First-principles data

With optB88-vdW//rev-vdW-DF2, we obtain for Ru(PF$_3$)(ads) on Ru(0001) (remark: the same calculation in rev-vdW-DF2 missed its lab check; a bond is so stretched that an adsorbate may be little more than its pieces; a ligand is bound by another atom than usual) an E$_f$ (vs. Ru(s), HF(g), PH$_3$(g), H$_2$(g)) of -2.04 eV.
With PBE0-D3(BJ), we obtain for gaseous [GaH3]2 a min. d(Ga-H) (central atom–ligand) of 1.538 Å, a r$_{max}$(Ga–H), central atom to ligand of 1.743 Å, a central Ga atomic charge from intrinsic atomic orbitals of 0.39 e, a net Bader charge on the Ga center of 1.17 e and an interatomic distance between the two central atoms of 2.570 Å.
With TASK on r2SCAN+rVV10 geometries, we obtain for a short-circuited Pt(111)/wurtzite Al$_{0.67}$Sc$_{0.33}$N(0001)/Pt(111) capacitor (8 cation planes thick, ordered alloy with zigzag chains of the rarer cation, fcc Pt strained to fit the film, abrupt single-domain model, with 1/3 N removed for each outermost cation at its top interface, at the top electrode) (remark: the same calculation in r2SCAN+rVV10 missed its lab check; includes any change in the interface's bonding) a Φ$_n$(P away from electrode) − Φ$_n$(P toward electrode) of 1.45 eV.
With LDA on r2SCAN+rVV10 geometries, we obtain for a free-standing (101) film of 6 cation layers cut from tetragonal (P42/nmc) HfO2 (indexed on a 3.6 × 3.6 × 5.2 Å cell, 1×2 cell, bare) (remark: not checked against measurements) a total energy of the corresponding bulk phase relative to the bulk m-phase (P21/c) of 114.6 meV per cation.